First-principles data

DFT (r2SCAN) predicts that InGa5P3Sb3 (space group P3m1) has a formation energy per atom of -0.24 eV/atom. PET-OMAD-S (machine-learned potential) predicts that zinc-blende SiGe (space group F-43m) has a formation energy per atom of 0.01 eV/atom.